the reaction CH3OH* → CH2OH* + H* on Ru(10-15) precovered with 8.9 O per nm², 1.35 nm² cell
functional: optB88-vdW//rev-vdW-DF2
remark: the same calculation in rev-vdW-DF2 missed its lab check on clean surfaces' barriers; the layer rearranges into a higher form than its reference, and a lower one may exist; the search may have missed a lower arrangement of the layer; any barrier to entering the layer is left out
transition-state level on the energy profile, with the gas-phase reactant as zero: -0.18 eV